Computed values

formula, system, theory, remark, internuclear distance R(Hf-C) of the ruptured bond in the reaction product [Å], MBO of the broken Hf–C bond in the product, distance between the newly bonded Hf and O atoms in the product [Å], MBO of the newly formed Hf–O bond in the product, distance between the newly bonded Si and C atoms in the product [Å], MBO of the newly formed Si–C bond in the product
gas-phase reaction Hf(CH3O)3Cp + cyclo[OSiH2OSiH2OSiH2] → Hf(OSiH2OSiH2OSiH2(cyclo[CHCHCHCHCH]))(CH3O)3, second reactant: a molecular model of a siloxane ring of three Si; surface modeled: silica, ωB97X-D3(BJ), "the new group bends back onto the metal, which a surface may not allow", 4.40, 0.00, 2.00, 0.84, 1.89, 0.94